{"formula": "vanadium aluminium carbide", "sg": "P63/mmc", "case": "Cu_V defect", "xc": "r²SCAN", "atomic magnetic moment of copper [μB]": 0.0, "V_rel [Å^3]": 0.8, "shortest Cu-C interatomic distance [Å]": 2.13, "shortest Cu-Al interatomic distance [Å]": 2.61}
{"formula": "pentatitanium trisilicide", "sg": "P63/mcm", "case": "Cu_Ti defect, most favorable crystallographically distinct site", "xc": "r²SCAN", "atomic magnetic moment of copper [μB]": 0.01, "V_rel [Å^3]": -4.5, "shortest Cu-Ti interatomic distance [Å]": 2.56, "shortest Cu-Si interatomic distance [Å]": 2.60}
{"formula": "WSi2", "sg": "I4/mmm", "case": "Cu migration by the interstitial mechanism", "xc": "r²SCAN", "magnetic moment of Cu at the transition state [μB]": 0.0, "V_rel (saddle point) [Å^3]": 21.2, "minimum Cu-Si distance at the transition state [Å]": 2.05, "minimum Cu-W distance at the transition state [Å]": 2.37}
{"formula": "zirconium", "sg": "P63/mmc", "case": "copper diffusing interstitially", "xc": "r²SCAN", "magnetic moment of Cu in the lowest-energy state [μB]": 0.0, "relaxation volume in the lowest-energy state [Å^3]": 15.7, "d_min(Cu-Zr) in the lowest-energy configuration [Å]": 2.45}
{"formula": "dititanium nitride", "sg": "P42/mnm", "case": "copper diffusion by exchange with a vacancy, occupying the Ti lattice site, associated with a missing Ti atom", "xc": "r²SCAN", "magnetic moment of Cu at the transition state [μB]": 0.0, "V_rel (saddle point) [Å^3]": -4.1, "minimum Cu-N distance at the transition state [Å]": 2.03}